First-principles data

Zr₄FeCo (I422, #97) / DFT (r2SCAN) / volume: 18.7 Å³/atom
double perovskite Ba₂CaMoO₆ / r2SCAN+rVV10 / computed band gap: 2.50 eV
Sb₄Se₃ (R3̄m, #166) / r2SCAN+rVV10 / volume: 28.4 Å³/atom
Co₂AlSi₂ (P3̄m1, #164), substrate: Cu(111) / DFT (r2SCAN) / strain at the best simple match to Cu(111): 12.5 % / strain at the best match to Cu(111) that keeps its symmetry: 12.5 % / strain at the best simple match to Cu(111) that keeps its symmetry: 12.5 % / smallest cell that fits Cu(111) within 2%: 39 Å²
Zr2N (P42/mnm), (310) surface / DFT (r2SCAN) / work function: 3.75 eV
(021) Ca₂BeP₂ surface (Cmc2₁, #36) / DFT (r2SCAN) / surface energy: 0.91 J/m2
FeGa (P4/mmm, #123) / r2SCAN+rVV10 / largest atomic moment: 2.59 μB / magnetisation: 0.00 T / size of the spin polarisation at Fermi level: 0.00 % / lead of parallel spins over the best other order: -139 meV per magnetic atom
LaNi4Cu (Cmmm) / DFT (PBEsol) / formation energy: -0.25 eV/atom; vs experiment: LaNi4Cu (P6/mmm): formation enthalpy -143.1 kJ/mol (298 K)
Ba₂BiInS₅ (Cmc2₁, #36) / r2SCAN+rVV10 / shear modulus: 23 GPa / Young's modulus: 60 GPa
platinum monoboride (PtB) (R3̄m, #166), (011̄2)-oriented surface / DFT (r2SCAN) / adsorption energy of H by r2SCAN: -0.54 eV / adsorption energy of OOH by r2SCAN: 2.445 eV / adsorption energy of H less that of OOH by r2SCAN: -2.98 eV
(211) anti-Th3P4-type Y₄Sb₃ surface / DFT (r2SCAN) / surface energy: 1.02 J/m2
KGe₃As₃ (Pnma, #62) / DFT (r2SCAN) / electronic permittivity by r2SCAN: 9.10
Sc₂HfO₅ (Cmc2₁, #36) / hybrid DFT (HSE06) / computed band gap: 6.50 eV
Nb₅₄C (P4/mmm, #123), spin-restricted / r2SCAN+rVV10 / computed band gap: 0.00 eV
magnesium zirconium trioxide (MgZrO₃) (R3c, #161) / r2SCAN's harmonic phonons, and in part a learned potential's expansion of a structure that it relaxed and DFT didn't / zero-point shift of the gap, with r2SCAN's phonons: -765 meV / shift of the gap at 300 K from the static crystal's, with r2SCAN's phonons: -891 meV / change of the gap with temperature near 300 K, with r2SCAN's phonons: -0.842 meV/K
Er2O2Se (P-3m1) / DFT (PBEsol) / PBEsol gap of the bands other than f, at the valence in the Hubbard-I limit: 2.0 eV
(001) Rb₂MgV₂O₇ surface (P4̄2₁m, #113) / r2SCAN+U / surface energy: 0.38 J/m2
Zr₂V₆Sb₉ (P4/nmm, #129) / DFT (PBEsol) / bulk modulus: 111 GPa
SrZrN₂ (R3̄m, #166) / DFT (r2SCAN) / bulk modulus: 162 GPa
(023) Y₄SbS₂ surface (Cmcm, #63) / r2SCAN+rVV10 / surface energy: 1.08 J/m2
(211) CsCl-type ruthenium monosilicide surface / DFT (PBEsol) / work function: 4.88 eV
(110) V₂₀GaSi₄C₇ surface (Cmm2, #35) / DFT (r2SCAN) / surface energy: 2.64 J/m2
Li₄MnW₃O₁₂ (P2, #3) / r2SCAN+U / density: 6.21 g/cm³ / energy above competing phases: 60 meV/atom
(001) TiCu₂ surface (Cmcm, #63) / DFT (r2SCAN) / adsorption energy of whole NH3 in r2SCAN: -1.33 eV
LuIn₃Al₈P₁₂ (P1, #1) / DFT (r2SCAN) / density: 3.43 g/cm³ / energy above competing phases: 71 meV/atom / cohesive energy: 4.05 eV/atom
(0001) CaCu₃Se₃ surface (R3̄, #148) / DFT (r2SCAN) / surface energy: 0.36 J/m2
Hf3SiC (Cmcm), (010) surface / DFT (r2SCAN) / surface energy: 2.25 J/m2
antimony(III) bromide (SbBr₃) (Pnma, #62) / hybrid DFT (HSE06) / computed least direct gap: 3.91 eV
TlPd₂Se₃ (P3̄m1, #164) / hybrid DFT (HSE06) / computed least direct gap: 0.43 eV / computed band gap with spin-orbit coupling: 0.07 eV
(110) W5Si3-type Cr₅Si₃ surface, spin-restricted / DFT (r2SCAN) / work function: 4.90 eV
ScHf2Sb (I-4), (110) surface / DFT (r2SCAN) / work function: 3.21 eV
caesium silver antimony chloride double perovskite / r2SCAN+rVV10 / bulk modulus: 32 GPa